First-principles data

Formula; Space group; Case; Functional; Lowest optical phonon at the zone centre (negative if imaginary) [cm⁻¹]
ZnHgTe2; R3m; -; DFT-LDA; 27.56
PbPtS4; P-3m1; -; PBE+D3(BJ); 31.41
ordered CaBr0.5I1.5; P3m1; -; SevenNet-l3i5+D3(BJ) (machine-learned potential); 17.05
Re3Co5; Pmm2; -; MACE-MPA-0 (machine-learned potential); 64.55
HfSiC2; P63mc; ε_biax = +1% in the (10-10) plane; DFT (PBEsol); 43.77
ordered InP0.5As0.5; P-4m2; -; PET-MAD-S 1.6+D3(BJ) (machine-learned potential); 59.67
rock salt HfC; Fm-3m; ε_[001] = -1%, uniaxial; PET-MAD-S 1.6 (machine-learned potential); 405.2
RhPt; R-3m; +3.6% [1-100]/[11-20] shear strain; PET-OMAD-S (machine-learned potential); 123.1
CoPt5GeSi5; Pm; -; MACE-MPA-0 (machine-learned potential); 59.69
cubic KNbO3; -; ε_biax = +2% in the (001) plane; MACE-MPA-0 (machine-learned potential); -304.1
NiHg4; Im-3m; at 3 GPa; DFT (r2SCAN); 32.97
SnGeSeTe; P4/mmm; -; DFT (PBEsol); -115.0
AgTaO3; Pm-3m; -3% biaxial strain in the (001) plane, other dimensions held; DFT-LDA; -171.2
Ga2PSb; P3m1; on the lattice of In2PSb; DFT (PBEsol); 60.98
Hg6S3Te2Se; P31m; on the lattice of Cd6S3Te2Se; DFT (PBE); 16.31
beta-Sn3N4; -; -; PET-OMAD-S (machine-learned potential); -267.3